{"formula": "Be3 S5 Se1 Zn3", "sg": "#156", "xc": "HSE06+BSE", "n at 589 nm including e–h interaction": 2.513}
{"formula": "Lu5YO9", "sg": "P3m1", "xc": "HSE06+BSE", "n at 589 nm including e–h interaction": 2.143}
{"formula": "Ba3 Hf1 O9 Zr2", "sg": "#164", "xc": "G0W0+BSE", "n at 589 nm including e–h interaction": 2.198}
{"formula": "InAl2BN4", "sg": "P-42m", "case": "at 7.5 GPa", "xc": "HSE06+BSE", "n at 589 nm including e–h interaction": 2.405}
{"formula": "Ba1 F1 Na1 S1", "sg": "#129", "xc": "HSE06+BSE", "n at 589 nm including e–h interaction": 2.118}
{"formula": "SrPbSb2O4Cl2", "sg": "Amm2", "xc": "G0W0+BSE", "n at 589 nm including e–h interaction": 2.324}
{"formula": "Al3 B1 N4", "sg": "#215", "case": "biaxially strained by +1% in the (110) plane, cell otherwise fixed", "xc": "HSE06+BSE", "n at 589 nm including e–h interaction": 2.232}
{"formula": "O6 Se1 Te1", "sg": "#148", "case": "-1.2% [0001] uniaxial strain", "xc": "G0W0+BSE", "n at 589 nm including e–h interaction": 2.307}